- ZrTi3S7O (space group Cm): DFT-PBEsol (remark: doubtful: the cell and its end members may not have kept one structure) enthalpy of mixing ΔH_mix from the Cm end members ZrTi₃O₈ and ZrTi₃S₈ 37.09 meV per atom